formula & symmetry & system & method & result & measured \\
\hline
NbPdTe5 & Cmcm & - & vdW-DF-cx & mass per unit volume 7.35 g/cm^3; total density of states (TDOS) at EF 0.29 per eV per atom & - \\
orthorhombic Er2Pd3Al9 & Cmcm, #63 & - & DFT-r2SCAN & mass per unit volume 6.35 g/cm^3; E_compound − E_competing phases 15 meV per atom; total density of states (TDOS) at EF 0.49 per eV per atom & - \\
cubic Mg4Ag3Sn & Im-3m, #229 & - & DFT-r2SCAN & mass per unit volume 5.82 g/cm^3; E_compound − E_competing phases 52 meV per atom; cohesive energy 2.50 eV atom⁻¹; total density of states (TDOS) at EF 0.26 per eV per atom & - \\
rhombohedral Ni8Sn7Si(BO3)16 & R-3, #148 & - & r²SCAN+U & mass per unit volume 5.06 g/cm^3; E_compound − E_competing phases 15 meV per atom & - \\
spinel ZnV2O4 & - & - & DFT-r2SCAN & mass per unit volume 5.26 g/cm^3; E_compound − E_competing phases -38 meV per atom; cohesive energy 5.57 eV atom⁻¹ & density = 5100 kg/m³ \\
monoclinic Ba7Fe7F34 & C2/m, #12 & - & r²SCAN+U & mass per unit volume 4.54 g/cm^3; E_compound − E_competing phases -4 meV per atom & - \\
Cu2GeSe2S & Cc & - & r²SCAN+rVV10 & mass per unit volume 5.36 g/cm^3; E_compound − E_competing phases 32 meV per atom; cohesive energy 3.77 eV atom⁻¹ & - \\
GaMoO3 & P21/m & - & r²SCAN+U+rVV10 & mass per unit volume 5.67 g/cm^3; E_compound − E_competing phases 92 meV per atom & - \\
MgS & F-43m & - & r²SCAN+rVV10 & mass per unit volume 2.09 g/cm^3; E_compound − E_competing phases 56 meV per atom; cohesive energy 4.08 eV atom⁻¹ & MgS (Fm-3m): cohesive energy = 185 kcal/mol (298 K); MgS (cubic, Fm-3m): density = 2.68 g/cm³ (theoretical density) \\
hexagonal CaNi5 & P6/mmm, #191 & - & DFT-r2SCAN & mass per unit volume 6.92 g/cm^3; E_compound − E_competing phases 1 meV per atom; cohesive energy 4.29 eV atom⁻¹; total density of states (TDOS) at EF 0.86 per eV per atom & density = 6.5 g/cm³ \\
monoclinic CaVF5 & C2/c, #15 & - & DFT-r2SCAN & mass per unit volume 3.05 g/cm^3; E_compound − E_competing phases 0 meV per atom; cohesive energy 5.29 eV atom⁻¹ & - \\
MnSn2Te4 & R-3m & - & r²SCAN+rVV10 & mass per unit volume 6.39 g/cm^3; E_compound − E_competing phases 1 meV per atom; cohesive energy 3.25 eV atom⁻¹; total density of states (TDOS) at EF 0.35 per eV per atom & - \\
orthorhombic ZrTi4TaN8 & Amm2, #38 & - & DFT-r2SCAN & mass per unit volume 6.72 g/cm^3; E_compound − E_competing phases 28 meV per atom; cohesive energy 6.70 eV atom⁻¹; total density of states (TDOS) at EF 0.08 per eV per atom & - \\
monoclinic lithium magnesium orthosilicate & Pc, #7 & - & r²SCAN+rVV10 & mass per unit volume 2.67 g/cm^3; E_compound − E_competing phases -18 meV per atom; cohesive energy 5.50 eV atom⁻¹ & - \\
RbCo3O6 & C2/m & - & DFT-r2SCAN & mass per unit volume 4.39 g/cm^3; E_compound − E_competing phases -1 meV per atom; cohesive energy 4.57 eV atom⁻¹ & - \\
monoclinic CaAlTaO5 & C2/c, #15 & - & DFT-r2SCAN & mass per unit volume 5.41 g/cm^3; E_compound − E_competing phases 7 meV per atom; cohesive energy 6.80 eV atom⁻¹ & - \\
Sb2TeSe2 & R3m & - & r²SCAN+D4 & mass per unit volume 6.01 g/cm^3; E_compound − E_competing phases 10 meV per atom & - \\
BiO2 & C2/c & no spin & DFT-r2SCAN & mass per unit volume 9.31 g/cm^3; cohesive energy 3.72 eV atom⁻¹ & - \\
HgIn4Se3 & P1 & no spin & r²SCAN+rVV10 & mass per unit volume 6.59 g/cm^3; cohesive energy 2.83 eV atom⁻¹; total density of states (TDOS) at EF 0.106 per eV per atom & - \\
rhombohedral Sn3Se4 & R-3m, #166 & - & DFT-r2SCAN & mass per unit volume 5.85 g/cm^3; E_compound − E_competing phases 44 meV per atom; cohesive energy 3.24 eV atom⁻¹; total density of states (TDOS) at EF 0.37 per eV per atom & - \\
Zr3NiN & Cmcm & - & DFT-r2SCAN & mass per unit volume 7.12 g/cm^3; E_compound − E_competing phases -39 meV per atom; cohesive energy 6.35 eV atom⁻¹; total density of states (TDOS) at EF 0.47 per eV per atom & - \\
triclinic Zr48CoSi15 & P1, #1 & - & DFT (LDA) & mass per unit volume 6.49 g/cm^3; E_compound − E_competing phases 32 meV per atom; total density of states (TDOS) at EF 1.01 per eV per atom & - \\
orthorhombic YPt5Si3 & Cmcm, #63 & - & DFT-r2SCAN & mass per unit volume 12.49 g/cm^3; E_compound − E_competing phases 114 meV per atom; cohesive energy 6.05 eV atom⁻¹; total density of states (TDOS) at EF 0.32 per eV per atom & - \\
Y3WO7 & C2221 & - & DFT-r2SCAN & mass per unit volume 6.51 g/cm^3; E_compound − E_competing phases 52 meV per atom; cohesive energy 7.05 eV atom⁻¹ & - \\